Rb2KNp2O7 (P-1), 237Np Mössbauer spectrum / DFT (r2SCAN) / mean IS (vs. NpAl2) -46 mm/s
K2MgNp3O12 (P-1), 237Np Mössbauer spectrum / DFT (r2SCAN) / mean IS (vs. NpAl2) -73 mm/s
Li2TlNp3Se6 (C2/m), 237Np Mössbauer spectrum / r2SCAN+rVV10 / mean IS (vs. NpAl2) 23 mm/s
RbK4Np3O12 (I4/mmm), 237Np Mössbauer spectrum / DFT (r2SCAN) / mean IS (vs. NpAl2) -64 mm/s
triclinic KNp3O9 (P1), 237Np Mössbauer spectroscopy / DFT (r2SCAN) / mean IS (vs. NpAl2) -51 mm/s
orthorhombic NpSi (Cmcm), 237Np Mössbauer spectroscopy / DFT (r2SCAN) / mean IS (vs. NpAl2) 6 mm/s
triclinic FrNp3O9 (P-1), 237Np Mössbauer spectroscopy / DFT (r2SCAN) / mean IS (vs. NpAl2) -51 mm/s
monoclinic K2HgNp3O12 (C2/m), 237Np Mössbauer spectroscopy / DFT (r2SCAN) / mean IS (vs. NpAl2) -73 mm/s
Rb4LiNp3O12 (I4/mmm), 237Np Mössbauer spectrum / DFT (r2SCAN) / mean IS (vs. NpAl2) -65 mm/s
rhombohedral Cs2YNpO6 (R-3m), 237Np Mössbauer spectroscopy / DFT (r2SCAN) / mean IS (vs. NpAl2) -81 mm/s
monoclinic K4GdNp3O12 (C2/m), 237Np Mössbauer spectroscopy / DFT (r2SCAN) / mean IS (vs. NpAl2) -53 mm/s
triclinic PbMnNpO5 (P-1), 237Np Mössbauer spectroscopy / DFT (r2SCAN) / mean IS (vs. NpAl2) -57 mm/s